{"compound": "Hf(NH)Cl adsorbed on Hf/N-terminated HfN(100)", "method": "rev-vdW-DF2", "shortest bond from adsorbate Hf to surface N [Å]": 2.06, "shortest bond from adsorbate Hf to surface Hf [Å]": 3.05, "shortest bond from adsorbate Cl to surface Hf [Å]": 2.70, "shortest bond from adsorbate N to surface Hf [Å]": 2.14, "Hf-Cl bond length within the adsorbate [Å]": 2.52, "Hf-N bond length within the adsorbate [Å]": 1.98}